Simulation summary

V_O + NH complex near the a-HfO2/a-In3GaZn2O8 interface, depth in a-In3GaZn2O8 = 0.5 Å, relative to interface 1; TASK (remark: one site in one model; shallow levels aren't counted; the passivant doesn't stay bonded at the defect; includes a wider rearrangement of the stack); preferred charge state for a Fermi level at the valence band top of amorphous In3GaZn2O8 4 e; charge state of lowest formation energy at the conduction band minimum of amorphous In3GaZn2O8 0.00 e